First-principles data

* CaScNi4 (F-43m, no. 216): DFT (r2SCAN) formation energy -0.26 eV per atom
* Zr5In3Al (P6_3/mcm, no. 193): DFT (r2SCAN) net magnetic moment 0.00 μB per atom